Computed values

compound	space group	method	hole Fröhlich polaron binding energy [meV]	electron polaron binding energy (Fröhlich model) [meV]
CuBe2GaTe4	I-42m, no. 121	DFT-r2SCAN	8	8
SiN2	Pa-3	DFT-r2SCAN	117	103
Sn2P2S6	Pc	DFT-r2SCAN	59	50
CaF2 (calcium fluoride)	Fm-3m, no. 225	DFT-r2SCAN	467	211
ordered Hf0.25Zr0.75O2	I-42m, no. 121	DFT-r2SCAN	259	173
Hf(AsO4)F	C2/m	DFT-r2SCAN	541	240
MgZn2Te3	Cc, no. 9	DFT-r2SCAN	19	10
Cu3PSe4	Pmn21	DFT-r2SCAN	3	1
Mg2FeH6 (magnesium iron hydride)	Fm-3m, no. 225	DFT-r2SCAN	409	127
YAB (YAl3(BO3)4)	R32	DFT-r2SCAN	1095	495
delafossite copper indium oxide	R-3m, no. 166	DFT-r2SCAN	147	51
orthorhombic perovskite calcium zirconate	-	DFT-r2SCAN	275	205
wurtzite zinc selenide	-	DFT-r2SCAN	28	12
Sr3Al2As4	C2/c, no. 15	DFT-r2SCAN	22	31
Y2(CN2)3	C2/m	DFT-r2SCAN	222	162
ordered Cd0.75Zn0.25S	P-43m, no. 215	DFT-r2SCAN	48	21